Computed values

Ni2AuSn (Cmcm)
functional: PBEsol
V/N: 14 Å^3/atom

SrSnO3 (R-3c)
functional: HSE06
mass density: 6.371 g/cc
average distance from each atom to its closest neighbor: 2.148 Å
lattice parameter a: 5.746 Å
lattice constant c: 13.91 Å
⟨d⟩ from the Sn site to its 6 NNs: 2.054 Å
measured: SrSnO3 (orthorhombic, Pnma): density = 6.56 g/cm³ (powder, X-ray density)

AuPbSb (F-43m)
functional: PET-OMat-S (machine-learned potential)
remark: without LO-TO splitting
highest Γ-point phonon frequency: 79 cm^-1

ordered InAs0.2Sb0.8 (I-4m2)
functional: HSE06
calculated band gap Eg: 0.2 eV

ordered Ge0.25Si0.75 (I-42d)
functional: r²SCAN
V/N: 21 Å^3/atom

Co2FePb (Fm-3m)
functional: HSE06
enthalpy of formation: 0.1 eV atom⁻¹

La4PAsSb2 (P2/m)
functional: LDA
average DOS within approximately ±0.2 eV of the Fermi level: 0.157 states/eV per atom

ReAg8 (I4/mmm), at the lattice parameters of RePt8
functional: r²SCAN
calculated band gap Eg: 0.0 eV

Na4Zn (I4/mmm)
functional: PET-OMAD-S (machine-learned potential)
lowest optical-branch frequency at the BZ center (negative for an imaginary mode): 51.99 cm^-1

CrB-type HfAl
functional: HSE06
average DOS within approximately ±0.2 eV of the Fermi level: 0.435 states/eV per atom
mean carrier speed at the Fermi energy: 6.202 10⁵ m/s

SrCa2NAs (P4/mmm)
functional: HSE12
calculated band gap Eg: 1.3 eV

ordered AlP0.6As0.4 (Cm), at p = 2 GPa
functional: PBEsol
lattice parameter a: 12.91 Å
lattice constant b: 3.895 Å
lattice constant c: 9.536 Å
mass density: 3.005 g/cc
average distance from each atom to its closest neighbor: 2.366 Å
⟨d⟩ from the Al site to its 4 NNs: 2.385 Å

ScPdCuNi3 (R3m)
functional: PET-OMat-S (machine-learned potential)
enthalpy of formation: -0.4 eV atom⁻¹

ordered Ge0.7Si0.3 (R3m)
functional: GFN1-xTB (tight binding)
lowest optical-branch frequency at the BZ center (negative for an imaginary mode): 42.71 cm^-1

ilmenite-type ZnSiO3
functional: PBEsol
remark: without LO-TO splitting
highest Γ-point phonon frequency: 769 cm^-1

CdZn2In2O6 (R3m), under biaxial strain of -3% in the (11-20) plane
functional: HSE06
V/N: 13 Å^3/atom

TaTiCN (R3m)
functional: PBEsol+DMFT
largest paramagnetic-state d-shell local moment at long times: 0.072 Bohr magnetons
max. d-shell μ_inst: 1.504 Bohr magnetons
quasiparticle mass renormalisation: 1.079

Sn2Pb3Se2Te3 (R3m)
functional: HSE06
calculated direct gap Eg,dir: 0.635 eV

C40 TaSi2, at p = 10 GPa
functional: rVV10
average DOS within approximately ±0.2 eV of the Fermi level: 0.329 states/eV per atom

SrHfO3 (R-3c)
functional: MACE-MPA-0 (machine-learned potential)
V/N: 14 Å^3/atom

Pt2CuGa2 (P-3m1)
functional: TM
remark: doubtful: the cell isn't fully relaxed
V/N: 16 Å^3/atom

Cu2CdSnTe4 (I-42m), +2.25% uniaxial strain along [100]
functional: r2SCAN+rVV10
V/N: 30 Å^3/atom

TaWGe2Si2 (Cmmm)
functional: PBEsol
V/N: 15 Å^3/atom

BaMo2O4 (Imma)
functional: PBEsol+SOC
magnetic moment per atom: 0.0 Bohr magnetons per atom